Computed values

| Crystal | Space group | Case | Method | Electron effective mass [m0] |
|---|---|---|---|---|
| YSiTe3 | P-31m | sheet, 2 layers | optB88-vdW | 0.37 |